Computed values

[HSE06] monoclinic Li2GeN2 (space group P2_1/c, monoclinic): calculated Eg^dir = 4.22 eV, calculated Eg^SOC = 4.20 eV
[HSE06] Li2ZnGeO4 (space group Pc): calculated Eg^dir = 5.09 eV, calculated Eg^SOC = 5.09 eV
[HSE06] microcline (KAlSi3O8): calculated Eg^dir = 6.91 eV
[r2SCAN0] monoclinic LaMoO4 (space group C2/c, monoclinic): calculated Eg^dir = 2.51 eV, mass per unit volume = 6.10 g/cm^3, E_hull (compound itself excluded from the hull) = -10 meV atom⁻¹
[r2SCANh] rock salt barium monoselenide: calculated Eg^dir = 3.15 eV, mass per unit volume = 4.90 g/cm^3, E_hull (compound itself excluded from the hull) = -345 meV atom⁻¹; vs experiment: smallest direct gap 3.66 eV (NaCl type, single crystal, 2 K, direct gap at X point), density 5.02 g/cm³ (cubic, 298 K)
[HSE06] orthorhombic K3LiPb4 (space group Cmcm, orthorhombic): calculated Eg^dir = 0.70 eV, calculated Eg^SOC = 0.48 eV
[HSE06] trigonal CaMnSe2 (space group P3m1, trigonal): calculated Eg^dir = 2.90 eV, calculated Eg^SOC = 2.83 eV
[HSE06] orthorhombic Bi2InSe4I (space group Cmcm, orthorhombic): calculated Eg^dir = 1.82 eV
[HSE06] monoclinic MgSn2O5 (space group C2/c, monoclinic): calculated Eg^dir = 3.84 eV
[HSE06] Sr3Al2O6 (space group R-3): calculated Eg^dir = 4.93 eV; vs experiment: Sr3Al2O6 (Pa-3): band gap 6.3 eV
[HSE06] monoclinic Ti2VO5 (space group C2/c, monoclinic): calculated Eg^dir = 0.98 eV
[HSE06] trigonal Ba2Mg(CO3)3 (space group P31c, trigonal): calculated Eg^dir = 6.16 eV
[HSE06] monoclinic N2H2O2 (space group C2/c, monoclinic): calculated Eg^dir = 5.16 eV
[HSE06] PbMoF6 (space group P-1): calculated Eg^dir = 2.30 eV
[HSE06] orthorhombic SrCaMgP2 (space group Cmc2_1, orthorhombic): calculated Eg^dir = 2.09 eV, calculated Eg^SOC = 1.82 eV
[HSE06] anti-K2NiF4-type Ba4As2O: calculated Eg^dir = 1.23 eV, calculated Eg^SOC = 1.13 eV